Calculated properties

DFT (PBEsol) predicts that the band of the umbrella of CH3 bonded to Si (2 modes per cell) at the reacting site after the step O-H* + SiMe3(OMe) → O-SiMe2(OMe)* + CH4 on amorphous SiO2 with a surface OH density of 4.1 nm⁻² (1.5 nm² cell) (remark: not checked against measurements; one small patch, and a learned potential made the glass; the product may have lower forms; rough, from few k-points) has an infrared band strength per cell, summed over the two in-plane axes of 65 km/mol.